First-principles data

Q: What does revPBE+D3(BJ) give for the (111) surface of Mg3Sn (space group Pm-3m) (5.1 Å film) (remark: doubtful: the k-mesh, or the interpolation on it, may be too coarse)?
A: The near-Fermi-level density of states (DOS, window half-width ≈ 0.2 eV) is 0.545 states/eV per atom.

Q: What does PBEsol give for the Ti5C2N3(1 0 0) surface (space group No. 12) (film thickness 13.1 Å)?
A: The near-Fermi-level density of states (DOS, window half-width ≈ 0.2 eV) is 0.445 states/eV per atom.

Q: What does optB88-vdW give for the RuAl2(1 1 0) surface (space group No. 225) (film thickness 4.1 Å)?
A: The near-Fermi-level density of states (DOS, window half-width ≈ 0.2 eV) is 0.438 states/eV per atom.

Q: What does LDA give for B2 RuAl (space group Pm-3m)?
A: The near-Fermi-level density of states (DOS, window half-width ≈ 0.2 eV) is 0.766 states/eV per atom and the avg. Fermi velocity v_F is 5.734 10⁵ m/s.

Q: What does PBE give for the MoVN2(11-20) surface (space group No. 187) (film thickness 8.5 Å)?
A: The near-Fermi-level density of states (DOS, window half-width ≈ 0.2 eV) is 0.583 states/eV per atom.

Task: estimate the PBE+D2 result for CaFeCoP2 (space group I-4m2).
Answer: near-Fermi-level density of states (DOS, window half-width ≈ 0.2 eV) 0.525 states/eV per atom

Q: What does PBE give for the L10 CuNi(1 0 1) surface (space group No. 123) (film thickness 12.0 Å) (remark: doubtful)?
A: The near-Fermi-level density of states (DOS, window half-width ≈ 0.2 eV) is 1.258 states/eV per atom.

Task: estimate the r2SCAN+D3(BJ)-ATM result for the ordered NbAs0.5P0.5(0 1 0) surface (space group No. 44) (film thickness 5.1 Å).
Answer: near-Fermi-level density of states (DOS, window half-width ≈ 0.2 eV) 0.910 states/eV per atom

Q: What does PBEsol+D3(BJ) give for the Al4Ba(1 0 0) surface (space group No. 139) (film thickness 6.8 Å)?
A: The near-Fermi-level density of states (DOS, window half-width ≈ 0.2 eV) is 0.627 states/eV per atom.

Task: estimate the PBE result for the (11-20) surface of Li2CdSnGe2 (space group R3m) (6.7 Å film).
Answer: near-Fermi-level density of states (DOS, window half-width ≈ 0.2 eV) 0.421 states/eV per atom

Task: estimate the r²SCAN result for the (001) surface of CoAl5 (space group P2/m) (19.4 Å film).
Answer: near-Fermi-level density of states (DOS, window half-width ≈ 0.2 eV) 0.458 states/eV per atom

Task: estimate the RPBE result for NbTiSi4 (space group No. 22).
Answer: near-Fermi-level density of states (DOS, window half-width ≈ 0.2 eV) 0.257 states/eV per atom

Q: What does PBE+rVV10L give for NbTa2C3 (space group No. 71)?
A: The near-Fermi-level density of states (DOS, window half-width ≈ 0.2 eV) is 0.321 states/eV per atom.

Q: What does r²SCAN give for PbCuLi (space group No. 194)?
A: The near-Fermi-level density of states (DOS, window half-width ≈ 0.2 eV) is 0.271 states/eV per atom.

Q: What does PBE give for L10 GaMn?
A: The near-Fermi-level density of states (DOS, window half-width ≈ 0.2 eV) is 0.470 states/eV per atom, the avg. Fermi velocity v_F is 5.193 10⁵ m/s, the spin polarization P close to the Fermi level is -28.12 % and the largest atomic spin magnetic moment is 2.473 Bohr magnetons.

Task: estimate the PBEsol result for Mo2WNb2 (space group No. 12).
Answer: near-Fermi-level density of states (DOS, window half-width ≈ 0.2 eV) 0.526 states/eV per atom

Q: What does AM05 give for the (001) surface of MgAl4 (space group C2/m) (12.5 Å film)?
A: The near-Fermi-level density of states (DOS, window half-width ≈ 0.2 eV) is 0.404 states/eV per atom.

Q: What does BLYP give for a (10-10)-oriented film of Hg2Na (approximately 14 Å thick, with Ag on the outermost Hg sites) (remark: doubtful)?
A: The near-Fermi-level density of states (DOS, window half-width ≈ 0.2 eV) is 0.372 states/eV per atom.

Q: What does PBEsol give for the MoW2Si6(1 0 0) surface (space group No. 12) (film thickness 11.8 Å)?
A: The near-Fermi-level density of states (DOS, window half-width ≈ 0.2 eV) is 0.464 states/eV per atom.

Q: What does LDA give for L12 FeNi3?
A: The near-Fermi-level density of states (DOS, window half-width ≈ 0.2 eV) is 0.824 states/eV per atom, the spin polarization P close to the Fermi level is -59.79 % and the largest atomic spin magnetic moment is 2.798 Bohr magnetons.
In the lab, FeNi3 (Pm-3m) shows an ordered moment of 3.1 μB (single crystal, for Fe, 300 K, atomically ordered, neutron scattering).

Q: What does BLYP give for rock-salt ScP (space group Fm-3m)?
A: The near-Fermi-level density of states (DOS, window half-width ≈ 0.2 eV) is 0.121 states/eV per atom.

Task: estimate the LDA result for the (001) surface of Ta3Nb2 (space group C2/m) (10.3 Å film).
Answer: near-Fermi-level density of states (DOS, window half-width ≈ 0.2 eV) 1.223 states/eV per atom

Task: estimate the revPBE result for the LaSrGe4(11-20) surface (space group No. 191) (film thickness 4.4 Å).
Answer: near-Fermi-level density of states (DOS, window half-width ≈ 0.2 eV) 0.385 states/eV per atom

Task: estimate the rSCAN result for the (0001) surface of Cu3Sn (space group P63/mmc) (8.5 Å film).
Answer: near-Fermi-level density of states (DOS, window half-width ≈ 0.2 eV) 0.271 states/eV per atom

Q: What does PBEsol give for the body-centered cubic niobium(1 1 0) surface (film thickness 4.6 Å)?
A: The near-Fermi-level density of states (DOS, window half-width ≈ 0.2 eV) is 1.331 states/eV per atom.

Task: estimate the PBE result for the rocksalt indium nitride(0 0 1) surface (film thickness 11.6 Å) (remark: doubtful).
Answer: near-Fermi-level density of states (DOS, window half-width ≈ 0.2 eV) 0.062 states/eV per atom

Q: What does PW91 give for the orthorhombic molybdenum monoboride(0 0 1) surface (film thickness 6.1 Å)?
A: The near-Fermi-level density of states (DOS, window half-width ≈ 0.2 eV) is 0.664 states/eV per atom.

Q: What does rev-vdW-DF2 give for the ordered Hf0.5Zr0.5N(0 0 1) surface (space group No. 141) (film thickness 6.8 Å)?
A: The near-Fermi-level density of states (DOS, window half-width ≈ 0.2 eV) is 0.403 states/eV per atom.

Task: estimate the LDA result for the niobium monoxide(1 1 0) surface (space group No. 221) (film thickness 4.0 Å).
Answer: near-Fermi-level density of states (DOS, window half-width ≈ 0.2 eV) 0.804 states/eV per atom

Q: What does WC give for a (100)-oriented film of rhodium germanide (approximately 9 Å thick, with Sb on the outermost Ge sites)?
A: The near-Fermi-level density of states (DOS, window half-width ≈ 0.2 eV) is 0.749 states/eV per atom.

Q: What does PBE give for the delafossite CoPdO2(10-10) surface (film thickness 6.6 Å)?
A: The near-Fermi-level density of states (DOS, window half-width ≈ 0.2 eV) is 0.660 states/eV per atom.

Q: What does optB88-vdW give for orthorhombic platinum silicide?
A: The near-Fermi-level density of states (DOS, window half-width ≈ 0.2 eV) is 0.236 states/eV per atom.